compound; space group; system; functional; remark; result
GaCdPdBa; R3m, no. 160; -; PET-MAD-S 1.6 (machine-learned potential); -; lowest ω_opt(Γ) (< 0 if imaginary) 67.11 1/cm
SnGePAs; R3m, no. 160; -; DFT-PBEsol; -; cell volume per atom 24.2 Å³ per atom
MgBaSbF; P4/nmm, no. 129; -; DFT-PBEsol; -; formation energy per atom -1.99 eV atom⁻¹
AgNO3; R-3c, no. 167; -; MACE-MPA-0 (machine-learned potential); -; energy difference ΔE with respect to the R3c phase 0.000 meV atom⁻¹
stannite ZnCu2GeSe4; -; -; PET-OMAD-S (machine-learned potential); -; "G_VRH 26.40 GPa; VRH-averaged elastic modulus E 69.99 GPa; second-order elastic constant C11 88.09 GPa; second-order elastic constant C12 56.42 GPa; second-order elastic constant C13 56.24 GPa; second-order elastic constant C33 87.95 GPa"
RbKPdBr4; Pmmm; +1.12% shear strain between [001] and [100]; DFT-r2SCAN; -; "average nearest-neighbor distance ⟨dNN⟩ 2.745 Å; shortest Rb–neighbor distance in the first coordination shell 3.500 Å; longest Rb bond length in the first coordination shell 3.524 Å"
CuAu2Pd5; I4/mmm, no. 139; -; DFT-r2SCAN; -; ρ(300 K) 5.6 uOhm cm
Cd2SeTe; I-42d; at 2 GPa; DFT-HSE06; -; calculated band gap Eg 1.53 eV
ScSeF; P63/mmc, no. 194; -; DFT-PBEsol; doubtful; low-frequency dielectric constant 41.4
Ga6N2P2SbAs; P1, no. 1; -; HSE12s; -; cell volume per atom 18.3 Å³ per atom
W2Nb3TaC3; P3m1, no. 156; -; PET-MAD-S 1.6 (machine-learned potential); -; formation energy per atom -0.46 eV atom⁻¹
Al2RuY; Cmcm, no. 63; -; DFT-PBEsol; without LO-TO splitting; top zone-centre optical mode 323 1/cm
Hf2MnVPt4; Cmmm; -; DFT-r2SCAN; -; cell volume per atom 16.2 Å³ per atom
Ga5FeLa; P4/mmm, no. 123; -; GAM; "not the ground state; doubtful; without LO-TO splitting"; top zone-centre optical mode 255 1/cm
YTlTe2; R3m, no. 160; -; DFT-PBEsol; -; formation energy per atom -1.02 eV atom⁻¹
PbGeP2; I-42d; on the lattice of CdGeP2; DFT-r2SCAN; -; "average nearest-neighbor distance ⟨dNN⟩ 2.351 Å; average nearest-neighbor distance at the 4-coordinate Pb site 2.698 Å"
HfMoB4; Immm; -; MACE-MPA-0 (machine-learned potential); -; cell volume per atom 9.4 Å³ per atom
CuAgGa2O4; P2/m; -; PET-OMAD-S (machine-learned potential); -; "transverse acoustic velocity vT in polycrystalline form 2.666 km s⁻¹; Debye temperature from elastic constants 396.7 K"
FeMn3Hf2; R-3m, no. 166; -1% uniaxial strain along [0001]; DFT-PBEsol; -; total magnetic moment per atom 0.56 μ_B/atom
AgNi3Ru2; P4/mmm, no. 123; -; PET-OMat-S (machine-learned potential); -; "second-order elastic constant C44 101.0 GPa; Poisson's ratio (Hill) 0.307; longitudinal sound velocity vl (polycrystalline) 5.353 km s⁻¹; transverse acoustic velocity vT in polycrystalline form 2.826 km s⁻¹; Debye temperature from elastic constants 400.9 K"
GaBiS2; P2/c; -; DFT-r2SCAN; -; mean nearest-neighbour (NN) distance of bismuth for a coordination number of 2 2.788 Å
TaNbCr4; I-4m2; -; DFT-HSE06; -; cell volume per atom 13.5 Å³ per atom
Ga2Cu4Ti3; P-62m, no. 189; -; DFT-HSE06; -; N(E) within ~0.2 eV of EF 0.363 states/eV per atom
stannite-type SnZnCu2S4; -; +2.25% uniaxial strain along [100]; DFT (LDA); -; "total energy per atom referenced to zero strain 1.694 meV atom⁻¹; uniaxial tensile stress (negative in compression) 1.314 GPa"
TiHf2Mg; P4/mmm, no. 123; -; r2SCAN+SOC; -; "N(E) within ~0.2 eV of EF 0.884 states/eV per atom; average electron speed at the Fermi level 2.538 10⁵ m/s"
NbHfCo4Si4; Cmmm, no. 65; on the lattice of Co4HfZrSi4; r2SCAN+rVV10; -; N(E) within ~0.2 eV of EF 0.456 states/eV per atom
AlMg2GeP; P21/m, no. 11; -; DFT (LDA); -; N(E) within ~0.2 eV of EF 0.121 states/eV per atom
Sn2Ge3S2Se3; R3m; -2.25% uniaxial strain along [0001], other dimensions held; HSEsol; -; calculated smallest direct gap 0.419 eV
HfTi3Rh4As4; P-43m; -; DFT-HSE06; -; "density ρ 8.432 g cm⁻³; average nearest-neighbor distance ⟨dNN⟩ 2.530 Å; cell length a 5.882 Å; mean nearest-neighbour (NN) distance of titanium for a coordination number of 4 2.531 Å; mean nearest-neighbour (NN) distance of hafnium for a coordination number of 4 2.597 Å"
Al6LuY; P-6m2, no. 187; -; r2SCAN+SOC; -; formation energy per atom -0.45 eV atom⁻¹
Mo3Ta4Nb2; P-3m1, no. 164; on the lattice of Nb2W4Mo3; DFT-r2SCAN; -; "average nearest-neighbor distance ⟨dNN⟩ 2.723 Å; average nearest-neighbor distance at the 8-coordinate Ta site 2.770 Å"
HgBa2P2; I4/mmm, no. 139; -; DFT-r2SCAN; -; cell volume per atom 35.5 Å³ per atom